When a Ga atom (bonded to 5 O; to 4 O without the defect; 3.32 Å from the defect) at interstitial H (charge -1; as a hydroxyl; nearest metals Ga at 2.2 Å, Zn at 2.5 Å, Ga at 2.5 Å, Ga at 2.7 Å and Ga at 3.1 Å) in amorphous Ga-Zn-O with Ga:Zn = 5:1 is calculated with LAK on r2SCAN geometries (remark: such values missed their lab check; a learned potential made the glass; metals trap two of the electrons; includes a lasting rearrangement of the glass), the quadrupole coupling C_Q of ⁷¹Ga is 9.9 MHz.